{"formula": "Fm-3m BaF2(110) on Pbcn MgTe2O5(110), fit 2", "xc": "r2SCAN+rVV10 with HSE06 band edges", "ΔE_v (BaF2 relative to MgTe2O5) [eV]": -3.29, "ΔE_c (BaF2 relative to MgTe2O5) [eV]": 2.27}